First-principles data

At the r2SCAN+rVV10 level, the reaction O-H* + VCp2 → O-V(C5H5)* + CpH (first ligand exchange) on hydroxylated (101) surface of α-cristobalite SiO₂, 4.9 OH nm⁻², all single silanols (1.63 nm² cell) (remark: not checked against measurements) shows an adsorption energy prior to reaction, negative for binding of -0.74 eV and an E(separated products, best site found) − E(separated reactants) of 0.48 eV.